Simulation summary

| Formula | Case | Theory | Remark | Initial-state Zn 1s binding-energy shift (relative to its element's mean in the defect-free film) [eV] | Initial-state Zn 1s binding-energy shift (relative to the same atom without the defect) [eV] |
|---|---|---|---|---|---|
| amorphous InGaZnO4 of low density (4.75 g/cm³) | Zn atom (neighbours O at 1.86, 1.87 and 1.94 Å; nearest metal Zn at 3.07 Å; 2.03 Å from the defect) at an O vacancy (charge +2; the missing O was bonded to 1 In and 3 Zn; nearest metals In at 2.0 Å, Zn at 2.0 Å, Zn at 2.3 Å, Zn at 3.1 Å and Zn at 3.2 Å) | DFT-r2SCAN | not checked against measurements; a learned potential made the glass; without the cell's charged background, about 0.2 eV higher per unit of positive charge; with the core hole its sign may differ | 0.93 | 1.33 |